Crystal  Space group  Case  Functional  Result
ordered Sr4As0.5P2.5  I-4, no. 82  substitutional calcium impurity at the strontium site (CaSr) (site 1 of 2), Ca doping level: 12.5%  r²SCAN  density of states within about 0.4 eV of the Fermi energy 0.832 states/eV per atom
AlBaPdSr  R3m, no. 160  substitutional indium impurity at the aluminum site (InAl), 1-in-7 replacement  r²SCAN  unit-cell parameter a 4.476 Å; lattice constant c 25.88 Å; mean distance between the dopant and its 3 nearest neighbours 2.772 Å; volumetric strain based on volume per atom 1.261 %
Mn2CoSb  F-43m  neutral Mn-on-Sb antisite, 32-atom cell  LDA  density of states within about 0.4 eV of the Fermi energy 0.886 states/eV per atom; spin polarization around the Fermi energy 42.15 %; max. atomic spin moment m_s 3.312 Bohr magnetons
Ga2MgPd4Sc  P4/mmm, no. 123  -  HSE06  density of states within about 0.4 eV of the Fermi energy 0.361 states/eV per atom